DFT-PBE gives L12 NbRh3 (remark: without LO-TO splitting) an ω_max(Γ) of 211 cm⁻¹.